Compound; Space group; System; Method; Remark; Result
Zr2TiN; P6_3/mmc; -; HSE; -; density of states within about 0.2 eV of the Fermi level 0.460 states/eV per atom
Nd2O2S(10-11) slab; P-3m1; 6.0 Å slab; r²SCAN; doubtful: the cell isn't fully relaxed; largest spin moment on one atom 2.890 μB
CaMg14Zr; P-6m2; neutral Mg vacancy (next to 1 Ca, 10 Mg and 1 Zr), 32-site supercell; rSCAN; doubtful; density of states within about 0.4 eV of the Fermi level 0.483 states/eV per atom
CdBiO3; R3; -; r²SCAN; -; formation energy -1.15 eV per atom
MnCo2CuN; P2/m; Cr-for-Cu substitution, on 1 of 6 sublattice sites; r²SCAN; -; "lattice constant a 3.746 Å; lattice constant b 3.746 Å; lattice constant c 3.886 Å; mean distance from the doped site to its 12 nearest neighbours 2.711 Å; change in volume per atom 0.851 %"
Fr2ScAgCl6; Fm-3m; -; r²SCAN; doubtful; electron effective mass 6.27 electron masses
CaMgNi2In4(010) slab; Amm2; 8.4 Å slab; r²SCAN; -; density of states within about 0.2 eV of the Fermi level 0.549 states/eV per atom
RbLiZnO2; I-4m2; -; r²SCAN; -; "lattice constant a 3.488 Å; lattice constant c 11.50 Å"
AgPd4Sn; R3; -; GGA-PBEsol; -; "longitudinal speed of sound in a polycrystal 4.526 km/s; transverse speed of sound in a polycrystal 2.063 km/s; elastic Debye temperature 276.8 K"
NiSi; Pmmn; In-for-Si substitution, on 1 of 16 sublattice sites; HSE03; -; density of states within about 0.4 eV of the Fermi level 0.209 states/eV per atom
Mg2HfO4(100) slab; C2/m; 10.6 Å slab; LDA; doubtful: it includes the strain energy of another functional's geometry; surface energy 0.94 J/m²
HfNb3WC5; R3m; Ti substituting for W, 1 in 4; OFR2; -; density of states within about 0.4 eV of the Fermi level 0.313 states/eV per atom
ordered Zr0.75Ti0.25Se0.25Te1.75; P3m1; -; LDA; doubtful: the k-mesh, or the interpolation on it, may be too coarse; density of states within about 0.4 eV of the Fermi level 0.476 states/eV per atom
CaY2Se4; Imma; P substituting for Se (4-fold site), 1 in 32; r²SCAN; -; substitution energy 2.80 eV
Au2Zn3; P-3m1; Pd-for-Au substitution, on 1 of 18 sublattice sites; MACE-MPA-0 (machine-learned potential); -; substitution energy -0.50 eV
La3CoBi(100) slab; I4/mcm; 14.9 Å slab; r²SCAN; -; work function 2.22 eV